Calculated properties

At the DFT-r2SCAN level, an O atom (bonded to 4 In; 3.92 Å from the defect) at an O vacancy (charge +2; the missing O was bonded to 2 In and 1 Zn; nearest metals Zn at 2.1 Å, In at 2.4 Å, In at 2.8 Å, Zn at 3.1 Å and Zn at 3.1 Å) in amorphous In-Ga-Zn-O (In:Ga:Zn = 2:1:3) (remark: not checked against measurements; a learned potential made the glass; includes a lasting rearrangement of the glass; without the cell's charged background, about 0.2 eV higher per unit of positive charge; with the core hole its sign may differ) shows an initial-state oxygen 1s core-electron binding energy minus its mean value in the film without defects of -0.31 eV and an initial-state ΔBE(O 1s) vs. the same atom without the defect of 0.08 eV. According to DFT-r2SCAN, a freestanding 1.23-nm-thick (001)-oriented thin film of orthorhombic PdSi (palladium monosilicide) (space group Pnma, #62) (16 atomic layers, both faces Si-terminated and cut 0.73 Å above the next Pd layer, 300 K, current along [010]) (remark: not checked against measurements) has a width-normalized ballistic conductance of 8.79 G₀/nm, a ballistic conductance normalised to cross-sectional area of 0.555 ×10¹⁵ S/m², a ballistic conductance per area normalized to the bulk value of 1.13 and a conductivity normalised by its bulk value at the same constant τ of 0.748. According to r2SCAN-D4/SMD//B3LYP-D4, H$_{3}$O⁺-mediated hydrolytic cleavage of the Si-O linkage in SiH(CH$_{3}$)$_{2}$-OSiH$_{3}$, a cluster model for a silylated oxide or low-k dielectric film, in water (3 further explicit waters, etchant at 1 mol/L, associative path) (remark: this method missed its lab check; in ωB97M-V/SMD it lies below a neighboring minimum, so is no barrier from that side; probably too high, as the hydronium must stay beside the bond) has a ΔG(separated reactants → TS1) for Si-O formation with 2 H transfers at 25 °C of 83.1 kJ mol⁻¹ and a ΔG of TS2 vs. separated reactants (Si–O cleavage, 25 °C) of 73.9 kJ mol⁻¹. According to DFT-HSE06, O_i in a-Ga-Zn-O (Ga:Zn = 1:2) (at a site where it rests at charge 0 as a peroxide ion, with O bonded to Zn at 1.96 Å, Ga at 1.98 Å, and O bonded to Ga at 1.89 Å, Zn at 2.08 Å) (remark: a learned potential made the glass; not checked against measurements, and a related check on crystals missed; a single hole may be bound too weakly; one site in one model) has a (0/-1) defect level below the bottom of the conduction band of 1.51 eV, a (-1/-2) defect level below the bottom of the conduction band of 1.81 eV, a (0/-1) defect level above the top of the valence band of 1.26 eV and a (-1/-2) defect level above the top of the valence band of 0.96 eV. According to PBEsol on rescaled r2SCAN geometries, a freestanding 1.88-nm-thick (112)-oriented thin film of tetragonal Al$_{3}$Hf (space group I4/mmm, #139) (D022 structure, 8 atomic layers, 300 K, current along [1-10]) (remark: not checked against measurements) has a width-normalized ballistic conductance of 7.35 G₀/nm, a ballistic conductance normalised to cross-sectional area of 0.304 ×10¹⁵ S/m², a ballistic conductance per area normalized to the bulk value of 0.656 and a conductivity normalised by its bulk value at the same constant τ of 0.393. According to HSE06 ΔSCF on r2SCAN+rVV10 geometries, a surface P atom (bonded to 3 In, and to Hf of the adsorbate; 0.1 Å below the adsorbate-free surface's top heavy atom) beside intact adsorbed Hf(NMe2)4 on clean InP(110) slab (coverage 0.68 per nm²) (remark: its lab check passed, but had no case like this) has an E$_{B}$(P 2p3/2) (adsorbate-free surface E$_{vac}$ = 0, calibrated to one experimental line) of 132.94 eV and a P 2p3/2 CLS relative to the substrate component of -0.40 eV. At the ωB97M-V/SMD//B3LYP-D4 level, the aqueous cleavage of the Si-C bond of SiF3-CH2OH (a cluster model of a low-k film, as made or after a plasma) by HF2⁻ (3 further explicit waters, etchant at 1 mol/L, associative path) (remark: this method missed its lab check) shows a ΔG of the reactant complex vs. separated reactants (25 °C) of 26.1 kJ mol⁻¹, a ΔG for forming the first intermediate, an adduct, from the separate reactants at 25 °C of -21.9 kJ mol⁻¹, a ΔG(separated reactants → TS2) for Si–F bond formation with transfer of H at 25 °C of 0.8 kJ mol⁻¹, a free energy of intermediate 2 (an adduct) with respect to the isolated reactants at 25 °C of -9.1 kJ mol⁻¹, a relative Gibbs free energy G$_{rel}$ of TS3 versus separated reactants, Si-C bond breaking and H transfer, 25 °C of 83.1 kJ mol⁻¹ and a ΔG of the product complex vs. separated reactants (25 °C) of -127.6 kJ mol⁻¹. According to rev-vdW-DF2, the splitting of surface-bound Si$_{2}$H$_{6}$ into adsorbed SiH$_{3}$SiH$_{2}$ and one hydrogen adatom on the silicon-terminated (110) face of Mo$_{3}$Si precovered with 7.4 bromine atoms per square nanometer (1.35 nm² cell) (remark: the layer rearranges into a higher form than its reference, and a lower one may exist) has a Si-H bond length in the transition state (breaking bond) of 2.28 angstrom, an abs(ν$_{imag}$) at the TS, rigid slab of 524 cm⁻¹, a q$_{ads}$(TS), net Bader charge of -0.31 e and a ZPE correction to the forward barrier of -0.05 eV. At the PBEsol on HSE06 geometries level, a substitutional Be atom paired with a substitutional Be atom in diamond (carbon) (charge 0, spin 1, about C3v symmetry, nucleus: C with 4 C at 1.54 Å, 2.45 Å from the atom with the most spin, mean of 6 alike) shows an A$_{iso}$(¹³C) of 5.26 MHz, a dipolar part of the ¹³C hyperfine interaction, (A∥ − A$_{iso}$)/2 of 1.83 MHz and a net spin within the atom's Voronoi cell of 0.026 electrons. At the HSE06 on r2SCAN geometries level, an O atom (bonded to 2 In, 1 Ga and 1 Zn; 3.03 Å from the defect) at interstitial H (charge -1; as H on metal; nearest metals In at 1.8 Å, In at 2.1 Å, Zn at 3.0 Å, In at 3.1 Å and In at 3.4 Å) in amorphous In-Ga-Zn-O (In:Ga:Zn = 4:1:1) (remark: such values missed their lab check; a learned potential made the glass; usually not the lowest form at this charge) shows a ¹⁷O NMR quadrupolar coupling parameter C_Q of 3.70 MHz. At the RPBE on rescaled PBEsol geometries level, the open step along [11-2] on the Ti-ended (111) surface of TiN (space group Fm-3m) (unreconstructed, one layer high, from the vicinal (153) surface with terraces 4.5 Å wide, second lowest-energy edge termination in PBEsol at midway chemical potentials, whose least coordinated atom is Ti with 2 neighbours, stoichiometric) (remark: the same calculation in r2SCAN+rVV10 missed its lab check; the unreconstructed terrace may be unstable against steps) shows a ledge formation energy per edge repeat unit of 430 meV and an E$_{step}$ per unit length of 82.0 meV/Å. At the r2SCAN with a full core hole level, an O atom (of a hydroxyl; neighbours In at 2.09 Å (which has 6 O), Ga at 2.15 Å (5 O), In at 2.29 Å (6 O); H at 0.978 Å; 0.98 Å from the defect) at interstitial H (charge +1; as a hydroxyl; nearest metals Ga at 2.5 Å, In at 2.6 Å, Ga at 2.7 Å, In at 2.9 Å and Ga at 2.9 Å) in amorphous In-Ga-Zn-O (In:Ga:Zn = 2:3:1) (remark: such values missed their lab check; a learned potential made the glass) shows an O K-edge XANES onset shift (same atom, with defect minus without) of 1.52 eV and an O K-edge absorption centroid shift relative to the same atom without the defect of 1.15 eV. At the r2SCAN+rVV10 level, Cl$_{2}$ adsorbed on GaN(0001) with NH$_{2}$ on 3/4 of the top Ga atoms and NH$_{3}$ on the remaining 1/4 (coverage 0.95 per nm², intact) (remark: the slab has an unscreened polarization field) shows a shortest Cl-N bond length between adsorbate and surface of 2.20 angstrom, a smallest H-acceptor separation among surface-donated N-H···Cl hydrogen bonds of 2.15 angstrom and a largest Δr(Cl–Cl) upon adsorption of 0.210 angstrom. According to HSE06 on r2SCAN geometries, an O atom (bonded to 2 In and 2 Zn; 3.83 Å from the defect) at an O vacancy holding one H (charge -1; as H on metal; the missing O was bonded to 4 Zn; nearest metals Zn at 1.7 Å, Zn at 1.8 Å, Zn at 1.9 Å, Zn at 2.1 Å and Zn at 3.2 Å) in amorphous indium zinc oxide with an atomic In:Zn ratio of 1:5 (remark: such values missed their lab check; a learned potential made the glass; it may ionize in a larger cell; metals trap two of the electrons, and in HSE06 such forms are almost never as stable as charge +1) has a ¹⁷O NMR quadrupolar coupling parameter C_Q of 2.74 MHz. According to harmonic transition-state theory on rev-vdW-DF2, loss of SiH$_{3}$ from adsorbed SiH$_{3}$N(CH$_{3}$)$_{2}$, giving N(CH$_{3}$)$_{2}$* and SiH$_{3}$*, on Si-terminated NbSi$_{2}$(10$\bar{1}$2) already carrying 3.9 CH$_{3}$O per nm² (1.53 nm² cell) (remark: this method missed its lab check on clean surfaces' barriers; only an estimate, as no saddle converged; may be too fast, as any rise to the separated fragments isn't counted; further bonds break past the saddle) has a log10 of the reactive uptake coefficient at 300 °C, excluding site blocking by the layer of 0.0. At the PBEsol on r2SCAN geometries level, a Cd-on-Al substitution in cubic RuAl (ruthenium monoaluminide) (space group Pm$\bar{3}$m, #221) (remark: not checked against measurements) shows a defect formation energy of dissolved Cd, chemical potentials fixed by bulk Cd and bulk Al of 2.91 eV. At the r2SCAN on r2SCAN+rVV10 geometries level, a V atom (in C6H18N3V; bonded to 3 N, and to O of the surface) of the adsorbed product of the step O-H* + V(NMe2)4 → O-V(NMe2)3* + HNMe2 on α-cristobalite SiO2(101) with 4.9 single silanols per nm² (coverage 0.61 per nm²) (remark: the product may have lower forms) shows a ground-state Bader charge of V of 1.90 e, a V Bader charge (core-hole state, incl. hole charge) of 1.65 e, a ground-state spin moment on the vanadium atom of 1.07 μB, a V local magnetic moment (spin part, with core hole) of 1.79 μB and a ΔN$_{Bader}$ of the adsorbate (core-hole state minus ground state, overestimates charge transfer) of 0.21. At the HSE06//r2SCAN+rVV10 level, initially bare tetragonal SrTiO3(001), SrO-ended, after replacing 2.5 O per nm² by 2 F each (1.21 nm² cell) shows an energy of the highest occupied electronic state in the slab's upper half, with the vacuum level at zero of -6.61 eV and a LUMO energy of the top half of the slab with respect to the vacuum level of -2.90 eV. According to r2SCAN-D4/SMD//B3LYP-D4, Ge–Ge bond rupture on H₂O attack in aqueous medium (germanium represented by the cluster Ge(GeH$_{3}$)(OH)$_{2}$–GeH$_{3}$) (1 further explicit water, in pure water, direct path with no adduct) (remark: this method missed its lab check; the change with temperature is unreliable; ωB97M-V's barriers for Ge and SiGe are far above those from measured etch rates) has a per-bond log10 TST rate (rate in s⁻¹) in water alone at T = 80 °C of -9.9 and a per-bond log10 TST rate (rate in s⁻¹) in water alone at T = 160 °C of -6.9. According to DFT-r2SCAN, Sb-doped zinc-blende GaN (16.7% of cations replaced) (stress-free, one quasi-random Ga40Sb8N48 cell) (remark: not checked against measurements) has a unit-cell dimension a of 4.614 angstrom. At the r2SCAN on HSE06 geometries level, an Ir-on-Ga substitution in monoclinic InGaZnO$_{4}$ (indium gallium zinc oxide) (space group P2/m, #10) (Ga and Zn ordered in rows, charge 0, spin 1, about Cs symmetry, nucleus: O with 1 Ga at 1.86 Å, 1 Zn at 1.99 Å and 1 Ir at 2.02 Å, 2.02 Å from the atom with the most spin, mean of 2 alike) shows an e²qQ/h for ¹⁷O of 5.97 MHz and a net spin within the atom's Voronoi cell of 0.127 electrons. According to RPBE, a regular Si-O bond near the interface of SiO2 on the polar faces of 4H-SiC (1.7 Å into the amorphous SiO2 from interface 1, the Si face, (0001), of 4H-SiC against SiO2, total charge 0, reaction: among the atoms of Si-O + HF, a step that breaks F-H and forms Si-F and O-H) (remark: one path at one site in one model; a more direct path may be much lower; not checked against measurements) has an apparent activation energy relative to the separated neutral site and gas-phase HF of 1.93 eV. According to PBEsol on HSE06 geometries, F on O's site next to Sc on Hf's site in HfZrO4 (space group Pc) (polar orthorhombic phase, Hf and Zr in alternate (001) planes, charge -1, spin 1/2, on the O site with 2 Hf and 1 Zr at a mean 2.11 Å, about C1 symmetry, nucleus: Zr with 7 O at 2.06 to 2.26 Å, 3.52 Å from the atom with the most spin) (remark: hardly checked against measurements for such a metal; the orbital term is left out, and may be large; the isotropic part lacks core polarization) has an axial hyperfine parameter b of ⁹¹Zr (defined by A∥ = a + 2b) of 1.58 MHz. At the r2SCAN+rVV10 level, (Ga, Li)-codoped rock-salt MgO (1 Ga and 1 Li replacing Mg, 16 formula units) (lowest arrangement found, stress-free, space group I4/mmm) (remark: not checked against measurements) shows an O-projected weight of the valence band edge of 0.98. At the r2SCAN ΔSCF level, a Hf-on-La substitution paired with an Al-on-La substitution in hexagonal lanthanum sesquioxide (charge +1, atom: Al with 4 O at 1.77 to 1.81 Å, part of the defect) (remark: such values missed their lab check, which had only other elements) shows an Al 2p BE shift referenced to the aluminum-on-lanthanum defect with charge 0 of 0.02 eV, an initial-state contribution to the Al 2p core-level shift relative to substitutional Al on the La site in charge state 0 of 0.00 eV and a core-hole screening contribution to the Al 2p binding-energy shift with respect to substitutional Al_La with charge 0 of 0.02 eV. At the DFT-r2SCAN level, interstitial H in amorphous In-Sc oxide (In:Sc = 5:1) (mean over sites) (remark: a learned potential made the glass; not checked against measurements; some of its traps are shallow in r2SCAN, and may ionise in a larger cell) shows an energy change from the hydride to a hydroxyl with two neighboring trapped electrons at charge -1 of -0.32 eV. At the PBEsol on rescaled r2SCAN geometries level, cleavage on the (0001) plane of SiC (space group P63mc) (wurtzite structure, cut between atomic planes 1.90 Å apart, with Si outermost on one side and C on the other) (remark: not checked against measurements) shows a rigid-block cohesive strength estimated at the separation of maximum traction in r2SCAN of 55.8 GPa. At the r2SCAN with half a core hole level, an O atom (neighbours Zn at 1.98 Å (which has 4 O), In at 2.15 Å (5 O), In at 2.21 Å (6 O), In at 2.22 Å (5 O)) in amorphous indium zinc oxide with an atomic In:Zn ratio of 2:1 (defect-free, quenched sample 8, 1 eV broadening, energy scale calibrated to ZnO's measured peak) (remark: not checked against measurements; a learned potential made the glass) shows an O K-edge absorption cross section at the 1st of 2 peaks of 0.99 Mb and an O K-edge absorption cross section at the 2nd of 2 peaks of 1.17 Mb. At the r2SCAN+rVV10 level, Mg/La co-doped SrZrO$_{3}$ perovskite (1 Mg replacing Zr and 2 La replacing Sr per 8 f.u.) (lowest arrangement found, stress-free, space group P1, pseudocubic axes a ≤ b ≤ c) (remark: not checked against measurements; the cell is polar, so this may be a frozen ferroelectric's response; includes local shifts around the defects) shows an ionic polarisation (point-charge model, formal valences) of 3.9 μC/cm2. At the rev-vdW-DF2 level, CO release from adsorbed Rh(acac)(CO)$_{2}$, leaving Rh(acac)(CO)* and CO*, over Rh(111) at a precoverage of 5.1 C$_{2}$H$_{5}$ per nm² (1.57 nm² cell, acac: acetylacetonate) shows a Rh-C bond length in the transition state (breaking bond) of 2.58 angstrom, an abs(ν$_{imag}$) at the TS, rigid slab of 226 cm⁻¹, a q$_{ads}$(TS), net Bader charge of -0.50 e and a ZPE correction to the forward barrier of -0.02 eV. According to rev-vdW-DF2, aniline adsorbed on clean Ru(10$\bar{1}$0) (coverage 1.09 per nm², intact) (remark: the same calculation in r2SCAN+rVV10 missed its lab check) has an energy of adsorption, negative when adsorption is favorable of -2.94 eV. At the DFT-r2SCAN level, an O atom (bonded to 2 In and 2 Ga; to 2 In and 1 Ga without the defect; 3.60 Å from the defect) at interstitial H (charge -1; as a hydroxyl; nearest metals In at 2.7 Å, In at 2.9 Å, Ga at 3.1 Å, Ga at 3.2 Å and In at 3.2 Å) in amorphous In-Ga-Zn-O (In:Ga:Zn = 1:2:1) (remark: not checked against measurements; a learned potential made the glass; metals trap two of the electrons, and in HSE06 such forms are almost never as stable as charge +1; includes a lasting rearrangement of the glass; without the cell's charged background, about 0.2 eV higher per unit of positive charge; with the core hole its sign may differ) shows an initial-state oxygen 1s core-electron binding energy minus its mean value in the film without defects of 0.21 eV and an initial-state ΔBE(O 1s) vs. the same atom without the defect of 0.03 eV.